Simulation summary

Formula & Space group & Functional & Bulk modulus K [GPa] \\
\hline
ordered Tl₄Al₂SiTe₁.₅Se₅.₅ & P1 & r2SCAN+rVV10 & 19 \\
Rh₁₆Sc₆Si₇ & Fm-3m & DFT (r2SCAN) & 199 \\
AgAsCs₂Te₄ & Fddd & r2SCAN+rVV10 & 12 \\
Tc6Ni3Pd5 & P-6 & DFT (r2SCAN) & 243 \\
Hf₃NSc & Pmn2₁ & DFT (r2SCAN) & 120 \\
Hf₃N₄Na & P6₃/mmc & DFT (r2SCAN) & 163 \\
Hg5Cd31Te28Se8 & P-4m2 & r2SCAN+rVV10 & 42 \\
C₂₆Sc₆Ti₂₀W & Fm-3m & DFT (r2SCAN) & 232 \\